{"formula": "AlPd6Sc2", "sg": "R-3m, #166", "xc": "r²SCAN", "unscreened Drude ħω_p [eV]": 4.80, "minimum unscreened ħω_p over polarizations [eV]": 3.85, "lowest plasmon frequency [eV]": 8.71, "fraction of incident sunlight absorbed by an opaque specimen [%]": 40, "luminous transmittance of a 10 nm thick film [%]": 18, "energy width ΔE of the hyperbolic window [eV]": 0.00}
{"formula": "MgIn4Sn", "sg": "P-6m2", "xc": "r²SCAN", "unscreened Drude ħω_p [eV]": 8.56, "lowest plasmon frequency [eV]": 11.49, "plasmonic quality factor −ε_1/ε_2 at 633 nm": 2.8, "fraction of incident sunlight absorbed by an opaque specimen [%]": 9, "luminous transmittance of a 10 nm thick film [%]": 14, "energy width ΔE of the hyperbolic window [eV]": 0.00}
{"formula": "Ga6CrAm2", "sg": "Fm-3m, #225", "xc": "r²SCAN", "unscreened Drude ħω_p [eV]": 2.65, "lowest plasmon frequency [eV]": 13.79, "fraction of incident sunlight absorbed by an opaque specimen [%]": 44, "luminous transmittance of a 10 nm thick film [%]": 21, "mean imaginary dielectric constant ε₂ due to interband transitions at wavelengths of 800 to 2500 nm": 33}
{"formula": "Rh5Nb4Mg", "sg": "P4/mmm, #123", "xc": "r²SCAN", "unscreened Drude ħω_p [eV]": 6.21, "minimum unscreened ħω_p over polarizations [eV]": 5.47, "lowest plasmon frequency [eV]": 9.89, "plasmonic quality factor −ε_1/ε_2 at 633 nm": 0.05, "fraction of incident sunlight absorbed by an opaque specimen [%]": 34, "luminous transmittance of a 10 nm thick film [%]": 15}
{"formula": "Ga4YCa2", "sg": "Immm, #71", "xc": "r²SCAN", "unscreened Drude ħω_p [eV]": 3.24, "minimum unscreened ħω_p over polarizations [eV]": 1.83, "lowest plasmon frequency [eV]": 13.15, "fraction of incident sunlight absorbed by an opaque specimen [%]": 48, "luminous transmittance of a 10 nm thick film [%]": 27, "energy width ΔE of the hyperbolic window [eV]": 0.20}
{"formula": "In4Au2Pr", "sg": "Pnma, #62", "xc": "r²SCAN", "unscreened Drude ħω_p [eV]": 3.23, "minimum unscreened ħω_p over polarizations [eV]": 2.52, "lowest plasmon frequency [eV]": 11.71, "plasmonic quality factor −ε_1/ε_2 at 633 nm": 0.06, "fraction of incident sunlight absorbed by an opaque specimen [%]": 36, "luminous transmittance of a 10 nm thick film [%]": 13}
{"formula": "NiMoB", "sg": "Pnma, #62", "xc": "r²SCAN", "unscreened Drude ħω_p [eV]": 3.12, "lowest plasmon frequency [eV]": 23.80, "fraction of incident sunlight absorbed by an opaque specimen [%]": 41, "luminous transmittance of a 10 nm thick film [%]": 15, "energy width ΔE of the hyperbolic window [eV]": 0.00, "mean imaginary dielectric constant ε₂ due to interband transitions at wavelengths of 800 to 2500 nm": 38}
{"formula": "Pd6SrSi4", "sg": "P-6m2, #187", "xc": "r²SCAN", "unscreened Drude ħω_p [eV]": 3.89, "minimum unscreened ħω_p over polarizations [eV]": 3.21, "lowest plasmon frequency [eV]": 17.07, "plasmonic quality factor −ε_1/ε_2 at 633 nm": 0.30, "fraction of incident sunlight absorbed by an opaque specimen [%]": 40, "luminous transmittance of a 10 nm thick film [%]": 36}
{"formula": "In3Ir2Nb3", "sg": "P-62m, #189", "xc": "r²SCAN", "unscreened Drude ħω_p [eV]": 3.19, "minimum unscreened ħω_p over polarizations [eV]": 2.82, "lowest plasmon frequency [eV]": 14.14, "fraction of incident sunlight absorbed by an opaque specimen [%]": 41, "luminous transmittance of a 10 nm thick film [%]": 19, "energy width ΔE of the hyperbolic window [eV]": 0.00}
{"formula": "Pd2Hf3N", "sg": "Cmmm, #65", "xc": "r²SCAN", "unscreened Drude ħω_p [eV]": 3.77, "minimum unscreened ħω_p over polarizations [eV]": 3.47, "lowest plasmon frequency [eV]": 12.11, "fraction of incident sunlight absorbed by an opaque specimen [%]": 45, "luminous transmittance of a 10 nm thick film [%]": 25, "energy width ΔE of the hyperbolic window [eV]": 0.00}
{"formula": "GeNb2Se6", "sg": "C2/m, #12", "xc": "r2SCAN+rVV10", "unscreened Drude ħω_p [eV]": 3.02, "minimum unscreened ħω_p over polarizations [eV]": 0.59, "lowest plasmon frequency [eV]": 7.72, "fraction of incident sunlight absorbed by an opaque specimen [%]": 58, "luminous transmittance of a 10 nm thick film [%]": 39, "energy width ΔE of the hyperbolic window [eV]": 0.49}
{"formula": "RhAuZn2", "sg": "I4/mmm", "xc": "r²SCAN", "unscreened Drude ħω_p [eV]": 6.71, "minimum unscreened ħω_p over polarizations [eV]": 5.77, "plasmonic quality factor −ε_1/ε_2 at 633 nm": 0.37, "fraction of incident sunlight absorbed by an opaque specimen [%]": 38, "luminous transmittance of a 10 nm thick film [%]": 35, "energy width ΔE of the hyperbolic window [eV]": 0.00}
{"formula": "Rh2NiYB", "sg": "P4/mmm, #123", "xc": "r²SCAN", "unscreened Drude ħω_p [eV]": 1.98, "minimum unscreened ħω_p over polarizations [eV]": 1.49, "lowest plasmon frequency [eV]": 14.07, "fraction of incident sunlight absorbed by an opaque specimen [%]": 44, "luminous transmittance of a 10 nm thick film [%]": 15, "energy width ΔE of the hyperbolic window [eV]": 0.00}
{"formula": "Au5PdMg6", "sg": "Immm, #71", "xc": "r²SCAN", "unscreened Drude ħω_p [eV]": 7.92, "minimum unscreened ħω_p over polarizations [eV]": 7.69, "plasmonic quality factor −ε_1/ε_2 at 633 nm": 1.8, "fraction of incident sunlight absorbed by an opaque specimen [%]": 16, "luminous transmittance of a 10 nm thick film [%]": 26, "energy width ΔE of the hyperbolic window [eV]": 0.00}
{"formula": "Pd6YLa", "sg": "P4/mmm, #123", "xc": "r²SCAN", "unscreened Drude ħω_p [eV]": 4.27, "lowest plasmon frequency [eV]": 1.04, "width of the transparent window on the high-energy side of the plasmon [eV]": 0.00, "fraction of incident sunlight absorbed by an opaque specimen [%]": 52, "luminous transmittance of a 10 nm thick film [%]": 20, "energy width ΔE of the hyperbolic window [eV]": 0.00}
{"formula": "Ti3Rh2Pd3", "sg": "P-62m", "xc": "r²SCAN", "unscreened Drude ħω_p [eV]": 3.19, "minimum unscreened ħω_p over polarizations [eV]": 2.33, "lowest plasmon frequency [eV]": 10.77, "fraction of incident sunlight absorbed by an opaque specimen [%]": 41, "luminous transmittance of a 10 nm thick film [%]": 21, "energy width ΔE of the hyperbolic window [eV]": 0.00}
{"formula": "USbSe", "sg": "P4/nmm, #129", "xc": "r2SCAN+rVV10", "unscreened Drude ħω_p [eV]": 3.99, "minimum unscreened ħω_p over polarizations [eV]": 0.55, "lowest plasmon frequency [eV]": 16.33, "fraction of incident sunlight absorbed by an opaque specimen [%]": 51, "luminous transmittance of a 10 nm thick film [%]": 57, "energy width ΔE of the hyperbolic window [eV]": 0.60}
{"formula": "Ga5Zn3La2", "sg": "Ibam, #72", "xc": "r²SCAN", "unscreened Drude ħω_p [eV]": 4.09, "minimum unscreened ħω_p over polarizations [eV]": 3.42, "lowest plasmon frequency [eV]": 13.41, "fraction of incident sunlight absorbed by an opaque specimen [%]": 38, "luminous transmittance of a 10 nm thick film [%]": 17, "energy width ΔE of the hyperbolic window [eV]": 0.00}
{"formula": "Ga2AuMg8", "sg": "C2/m, #12", "xc": "r²SCAN", "unscreened Drude ħω_p [eV]": 5.27, "minimum unscreened ħω_p over polarizations [eV]": 5.08, "lowest plasmon frequency [eV]": 11.84, "plasmonic quality factor −ε_1/ε_2 at 633 nm": 0.62, "fraction of incident sunlight absorbed by an opaque specimen [%]": 26, "luminous transmittance of a 10 nm thick film [%]": 13}
{"formula": "Ag3Cu2Pd2", "sg": "Cmmm, #65", "xc": "r²SCAN", "unscreened Drude ħω_p [eV]": 6.28, "minimum unscreened ħω_p over polarizations [eV]": 5.89, "plasmonic quality factor −ε_1/ε_2 at 633 nm": 0.62, "fraction of incident sunlight absorbed by an opaque specimen [%]": 31, "luminous transmittance of a 10 nm thick film [%]": 31, "energy width ΔE of the hyperbolic window [eV]": 0.00}
{"formula": "Ni20Mg3B6", "sg": "Fm-3m, #225", "xc": "r²SCAN", "unscreened Drude ħω_p [eV]": 2.11, "lowest plasmon frequency [eV]": 12.76, "plasmonic quality factor −ε_1/ε_2 at 633 nm": 0.48, "fraction of incident sunlight absorbed by an opaque specimen [%]": 37, "luminous transmittance of a 10 nm thick film [%]": 29, "mean imaginary dielectric constant ε₂ due to interband transitions at wavelengths of 800 to 2500 nm": 61}
{"formula": "Y4MgRuZn2", "sg": "R-3m", "xc": "r²SCAN", "unscreened Drude ħω_p [eV]": 3.36, "minimum unscreened ħω_p over polarizations [eV]": 2.60, "lowest plasmon frequency [eV]": 12.23, "fraction of incident sunlight absorbed by an opaque specimen [%]": 44, "luminous transmittance of a 10 nm thick film [%]": 27, "energy width ΔE of the hyperbolic window [eV]": 0.00}
{"formula": "Sn6Pt2Pd", "sg": "P-3m1, #164", "xc": "r²SCAN", "unscreened Drude ħω_p [eV]": 5.73, "minimum unscreened ħω_p over polarizations [eV]": 5.41, "lowest plasmon frequency [eV]": 13.73, "fraction of incident sunlight absorbed by an opaque specimen [%]": 36, "luminous transmittance of a 10 nm thick film [%]": 16, "energy width ΔE of the hyperbolic window [eV]": 0.00}
{"formula": "In4Mg2Y3", "sg": "C2/m, #12", "xc": "r²SCAN", "unscreened Drude ħω_p [eV]": 3.58, "minimum unscreened ħω_p over polarizations [eV]": 3.24, "lowest plasmon frequency [eV]": 12.36, "fraction of incident sunlight absorbed by an opaque specimen [%]": 45, "luminous transmittance of a 10 nm thick film [%]": 25, "energy width ΔE of the hyperbolic window [eV]": 0.00}
{"formula": "Zr2ScC2", "sg": "Immm, #71", "xc": "r²SCAN", "unscreened Drude ħω_p [eV]": 3.37, "minimum unscreened ħω_p over polarizations [eV]": 3.09, "lowest plasmon frequency [eV]": 16.29, "fraction of incident sunlight absorbed by an opaque specimen [%]": 55, "luminous transmittance of a 10 nm thick film [%]": 38, "energy width ΔE of the hyperbolic window [eV]": 0.00}
{"formula": "Rh3MgB", "sg": "P63/mmc, #194", "xc": "r²SCAN", "unscreened Drude ħω_p [eV]": 4.36, "minimum unscreened ħω_p over polarizations [eV]": 4.08, "lowest plasmon frequency [eV]": 15.25, "plasmonic quality factor −ε_1/ε_2 at 633 nm": 0.07, "fraction of incident sunlight absorbed by an opaque specimen [%]": 36, "luminous transmittance of a 10 nm thick film [%]": 18}
{"formula": "MoP", "sg": "P-6m2", "xc": "r²SCAN", "unscreened Drude ħω_p [eV]": 5.51, "minimum unscreened ħω_p over polarizations [eV]": 5.20, "lowest plasmon frequency [eV]": 1.22, "interband threshold energy E_ib [eV]": 1.13, "width of the transparent window on the high-energy side of the plasmon [eV]": 0.00, "fraction of incident sunlight absorbed by an opaque specimen [%]": 50}
{"formula": "GaZn11La", "sg": "C2/m, #12", "xc": "r²SCAN", "unscreened Drude ħω_p [eV]": 5.63, "minimum unscreened ħω_p over polarizations [eV]": 5.00, "lowest plasmon frequency [eV]": 12.39, "plasmonic quality factor −ε_1/ε_2 at 633 nm": 0.41, "fraction of incident sunlight absorbed by an opaque specimen [%]": 29, "luminous transmittance of a 10 nm thick film [%]": 10}
{"formula": "Ga5Cu3Sr2", "sg": "Ibam, #72", "xc": "r²SCAN", "unscreened Drude ħω_p [eV]": 4.63, "minimum unscreened ħω_p over polarizations [eV]": 4.29, "lowest plasmon frequency [eV]": 12.77, "plasmonic quality factor −ε_1/ε_2 at 633 nm": 0.77, "fraction of incident sunlight absorbed by an opaque specimen [%]": 31, "luminous transmittance of a 10 nm thick film [%]": 30}
{"formula": "GaZn5Sr2", "sg": "Cmcm, #63", "xc": "r²SCAN", "unscreened Drude ħω_p [eV]": 3.56, "minimum unscreened ħω_p over polarizations [eV]": 2.82, "lowest plasmon frequency [eV]": 11.31, "plasmonic quality factor −ε_1/ε_2 at 633 nm": 0.55, "fraction of incident sunlight absorbed by an opaque specimen [%]": 32, "luminous transmittance of a 10 nm thick film [%]": 29}
{"formula": "AuZr3P", "sg": "Cmcm, #63", "xc": "r²SCAN", "unscreened Drude ħω_p [eV]": 2.99, "minimum unscreened ħω_p over polarizations [eV]": 2.30, "lowest plasmon frequency [eV]": 16.39, "plasmonic quality factor −ε_1/ε_2 at 633 nm": 0.33, "fraction of incident sunlight absorbed by an opaque specimen [%]": 44, "luminous transmittance of a 10 nm thick film [%]": 31}
{"formula": "CuPd12Sc3", "sg": "P4/mmm, #123", "xc": "r²SCAN", "unscreened Drude ħω_p [eV]": 3.90, "minimum unscreened ħω_p over polarizations [eV]": 3.12, "lowest plasmon frequency [eV]": 8.94, "fraction of incident sunlight absorbed by an opaque specimen [%]": 42, "luminous transmittance of a 10 nm thick film [%]": 14, "energy width ΔE of the hyperbolic window [eV]": 0.00}